DFT results

crystal; space group; theory; remark; bulk modulus [GPa]
IrRh5Si4 (iridium rhodium silicide); No. 12; MACE-MPA-0 (machine-learned potential); -; 215
ZrRu2Ge (zirconium ruthenium germanide); No. 225; DFT (r2SCAN); -; 225
B4PAs2Sb; No. 25; GFN1-xTB (tight binding); -; 150
intermetallic Ti7Au; No. 123; PET-OMAD-S (machine-learned potential); doubtful: it relaxed to a cell whose proportions differ from the given one's by over 8%; 112
VReSb4 (vanadium rhenium antimonide); No. 8; PET-OMAD-S (machine-learned potential); -; 107
TaNb4CN4; No. 156; DFT (PBEsol); -; 331
ScSe; P-6m2; PET-OMAD-S (machine-learned potential); -; 84
intermetallic NbNi2; No. 71; PET-OMat-S (machine-learned potential); -; 186